First-principles data

Crystal & Symmetry & Theory & Remark & Formation energy [eV per atom] \\
\hline
tetragonal CuSnAs2 & I-42d & LDA & doubtful: it includes the strain energy of another functional's geometry & 0.03 \\
YTiN & P4/nmm & GGA-PBEsol & - & -1.21 \\
Ge4S2Se5Te & P3m1 & r2SCAN+D3(BJ) & - & -0.16 \\
rhombohedral Zr2B & R-3m & HSE06 & - & -0.53 \\
BaCu3B2 & P6/mmm & TM & doubtful: it includes the strain energy of another functional's geometry & 0.33 \\
NiPt3 & Pmmm & r²SCAN & - & -0.05 \\
AlInGa2O6 & Cm & SCAN+rVV10 & - & -2.27 \\
orthorhombic La4Se3S3 & Pmc2_1 & N12 & - & -2.03 \\
rhombohedral CdTiBr6 & R-3 & r2SCAN+rVV10 & - & -1.40 \\
rhombohedral B4N2PAs & R3m & optB88-vdW & doubtful: it includes the strain energy of another functional's geometry & -0.18 \\
Ti2Ni3Al & P4/mmm & r²SCAN & - & -0.46 \\
orthorhombic TiRu2RhAl2 & Cmmm & RPA@r2SCAN & - & -0.85 \\
rhombohedral BaAu2Ga & R-3m & AM05 & - & -0.54 \\
tetragonal Zn5S2SeTe2 & I-4m2 & r²SCAN & - & -0.75 \\
tetragonal CaZnSn & P4/nmm & vdW-DF-cx & - & -0.52 \\
trigonal ZrSn2S3Se3 & P3m1 & r2SCAN+rVV10 & doubtful: it includes the strain energy of another functional's geometry & -0.90 \\
tetragonal FeNi2MgN & P4/mmm & SevenNet-l3i5 (machine-learned potential) & - & -0.24 \\
normal spinel ZnV2O4 & - & r2SCAN+rVV10 & not the ground state & -2.43 \\
orthorhombic HfZr2Co6Sn3 & Immm & GGA-PBEsol & - & -0.43 \\
hexagonal V4GaGeC2 & P-6m2 & HSE06 & - & -0.62 \\
monoclinic CsRbLi2HfSe4 & P2 & r2SCAN+D3(BJ) & - & -1.53 \\
cubic SrCaMgGa & F-43m & GGA-PBEsol & - & -0.23 \\
trigonal Au2ZnGa2 & P-3m1 & r²SCAN & - & -0.17 \\
tetragonal Ca4AsTe2Cl & I4/mmm & PET-OMAD-S (machine-learned potential) & - & -1.65 \\
SrZn2F6 & C2/m & GGA-PBEsol & - & -2.83 \\
Zr3TiV4Ge4 & I4mm & GGA-PBEsol & - & -0.70 \\
tetragonal Mo3Si4 & I4/mmm & GGA-PBEsol & - & -0.53 \\
tetragonal Sr2EuCaMg2 & I4/mmm & GGA-PBEsol & not the ground state & -0.03 \\
triclinic LuAsSSe3 & P1 & GGA-PBEsol & - & -0.64 \\
trigonal Cu3Ir4Si2 & P-3m1 & HSE06 & - & -0.34 \\
monoclinic Ca2VN3 & C2/c & LDA & doubtful: it includes the strain energy of another functional's geometry & -1.59 \\
PbGe3Si & Imm2 & PET-OMAD-S (machine-learned potential) & - & 0.17 \\